Sn2CdS3 (I4/mmm, tetragonal), I4/mmm order; r²SCAN+D3(BJ); mean atomic volume 23.1 Å³ per atom
La2Pt3Hg3 (Amm2); LDA; mean atomic volume 21.6 Å³ per atom
Pt5PbP (P4/mmm, tetragonal), -1.2% biaxial strain in the (110) plane; PBEsol; mean atomic volume 15.9 Å³ per atom
SrCaNb2O6 (I-42m, tetragonal); MACE-MPA-0 (machine-learned potential) (remark: without LO-TO splitting); highest Γ-point phonon frequency 656 cm-1
Ba2CaRuO6 (I4/m); r²SCAN (remark: not the ground state); magnetic moment per atom 0.20 Bohr magnetons per atom
TaNb2CN2 (P-3m1, trigonal); LDA; mean atomic volume 10.7 Å³ per atom
CH7P7O4 (Pc), +2% biaxial strain in the (100) plane, other dimensions held; HSE06+D3; ⟨dNN⟩ 1.482 Å; shortest center-to-vertex distance in the P coordination polyhedron 1.407 Å; longest P–neighbour distance in the first coordination sphere 2.270 Å
ZrTaCoSi2 (I-4m2, tetragonal); r²SCAN; DOS within ~0.2 eV of EF 0.486 states/eV per atom; spin polarisation in the vicinity of the Fermi level 4.70 %; largest local spin magnetic moment μ_spin 1.502 μB
In2Ga3As3Sb2 (R3m, rhombohedral); PET-OMat-S+D3(BJ) (machine-learned potential); enthalpy of formation -0.12 eV/atom
Rb4HgP2 (R-3m, rhombohedral); vdW-DF-cx; C13 10.26 GPa; C33 42.62 GPa; C44 5.00 GPa; Poisson's ratio from the Hill-averaged bulk and shear moduli 0.343; vL (polycrystal) 2.806 km/s; polycrystalline shear wave velocity 1.370 km/s
VSi4C4Sn (Cm, monoclinic); PBEsol; calculated bandgap 0.00 eV
NiSi (Pmmn), +3.6% shear strain between [010] and [100]; HSE06; DOS within ~0.2 eV of EF 0.188 states/eV per atom; Fermi velocity averaged over the Fermi surface 8.124 10⁵ m/s
In4Sn4BiSb3 (Cm, monoclinic); r²SCAN; ρ_calc 7.004 g/cm3; ⟨dNN⟩ 3.032 Å
Pd2AgCu3 (I4/mmm); r²SCAN; enthalpy of formation -0.08 eV/atom
ZnBi2O6 (C2); PBEsol; enthalpy of formation -0.94 eV/atom
zinc-blende HgSe (F-43m), +1.2% shear strain between [110] and [001]; AM05; calculated bandgap 0.00 eV [expt.: unstrained HgSe (F-43m): band gap = 0.0 eV (zero-gap material)]
NbNi5Pd3 (Imm2), on the lattice of NbPd3Au5; r²SCAN; spin polarisation in the vicinity of the Fermi level -67.87 %; largest local spin magnetic moment μ_spin 0.864 μB
Fe3Pt4Si (I4/mmm, tetragonal); PBEsol; softest optical mode frequency at q = 0 (negative if unstable) 66.28 cm-1
Sc4NiZnAlGa (R3m, rhombohedral); PBEsol; DOS within ~0.2 eV of EF 0.628 states/eV per atom
Ta2CrFeRu2 (C2/m, monoclinic), +4.5% uniaxial strain along [100], other dimensions held; MS-B86bl (remark: doubtful); calculated bandgap 0.00 eV
Sn3Sc2Se6 (P-31m, trigonal); MACE-MPA-0 (machine-learned potential) (remark: without LO-TO splitting); highest Γ-point phonon frequency 214 cm-1
Al2TaNbO8 (Cm), -2% biaxial strain in the (100) plane; revTPSS; me* 1.56 m_0
Ba2PrRuO6 (P4/mmm, tetragonal), +1.5% uniaxial strain along [100]; HSE06; calculated bandgap 0.00 eV
C22H14N2 (P2_1/c, monoclinic), at 1.5 GPa; HSE06+D3(BJ); softest optical mode frequency at q = 0 (negative if unstable) 46.86 cm-1